Simulation summary

[DFT (r2SCAN)] substitutional Sn on the Mo site at the (112)[11̄0] symmetric tilt grain boundary of C11b MoSi₂, number of solute atoms per unit GB area = 1.22 nm⁻²: minimum Sn-Si distance = 2.69 Å, dilation normal to the GB plane relative to the clean GB = 0.13 Å